First-principles data

- alpha-aluminum oxide (R-3c), Mg-Cu pair (Mg_{Al}–Cu_{i}), charge +1, spin 1/2, about C1 symmetry, nucleus: Cu with 6 O at 1.94 to 2.09 Å, 1 Mg at 2.20 Å and 1 Al at 2.26 Å, part of the defect and with the most spin: PBEsol on HSE06 geometries (remark: not checked against measurements) CQ(⁶³Cu) 98.5 MHz
- zinc oxide, Cu-Ga pair (Cu_{Zn}–Ga_{Zn}), charge +1, spin 1/2, about C1 symmetry, nucleus: Cu with 4 O at 1.91 to 2.20 Å, part of the defect and with the most spin: r2SCAN on HSE06 geometries (remark: not checked against measurements) CQ(⁶³Cu) 100 MHz